Be1 Li2 Se4 Si1 (space group I-4)
functional: PET-OMAD-S (machine-learned potential)
remark: without LO-TO splitting
highest phonon wavenumber at q = 0 (without LO–TO splitting): 491 cm⁻¹

Mn5Ga (space group Cmmm)
functional: DFT-PBEsol
total magnetic moment per atom: 0.57 μ_B/atom

Bi1 Na1 O6 Ti2 (space group R3)
functional: WC
remark: doubtful: it includes the strain energy of another functional's geometry
E_form: -2.48 eV per atom

Nb2 Pd3 Pt3 (space group C222)
functional: DFT (r2SCAN)
density: 14.63 g/cc
average nearest-neighbor distance: 2.759 Å
a: 5.526 Å
unit cell dimension b: 8.104 Å
unit cell dimension c: 5.525 Å
mean bond length at the Pd site for 12-fold coordination: 2.797 Å